Simulation summary

CrZn5 in Cmmm by r²SCAN → ωp 4.73 eV, square root of the mean-square Fermi velocity 6.07 ×10⁵ m/s, ρλ 14.4 ×10⁻¹⁶ Ω m², lowest free-carrier plasma energy 4.33 eV, largest principal plasma frequency 5.28 eV, resistivity scaling figure of merit ρλ for the best axis 12.6 ×10⁻¹⁶ Ω m²